- Na₅Bi₄S₉ (space group #139), (110) facet: r²SCAN+rVV10 surface energy σ 0.4 J/m²
- Ba₇Ge₂S₆ (space group #44), (201) facet: r²SCAN surface energy σ 0.4 J/m²
- YZr₂N (space group #65), (100) facet: r²SCAN surface energy σ 1.4 J/m²
- Al5GeP4 (space group R3m), (11-23) surface: r²SCAN surface energy σ 1.0 J/m²
- NbV5C3 (space group C2/m), (111) surface: r²SCAN surface energy σ 2.8 J/m²
- Li₃Hf₂ZrIr₃Si₃ (space group #156), (10-12) facet: r²SCAN (remark: may be polar) surface energy σ 1.8 J/m²
- La₂RuIr₃ (space group #164), (10-11) facet: r²SCAN+rVV10 surface energy σ 1.9 J/m²
- GdAgHg₆Cd₄Te₄Se₈ (space group #1), (210) facet: r²SCAN+rVV10 surface energy σ 0.3 J/m²